When SrPb2Te3 [P-3m1] is calculated with r2SCAN, the conduction-band effective mass is 0.20 m_e.
When K2NaGeOF5 [I4mm] (ε_biax = +2.25% in the (110) plane, all other strains zero) is calculated with r2SCAN, the conduction-band effective mass is 0.58 m_e.
When ZnHgSSe [P3m1] (biaxially strained by -1.5% in the (10-10) plane) is calculated with HSE06, the conduction-band effective mass is 0.11 m_e.
We ran HSE06 on Mg3N2 [P-3m1] (+1.5% biaxial strain in the (11-20) plane) and found that its conduction-band effective mass is 0.20 m_e.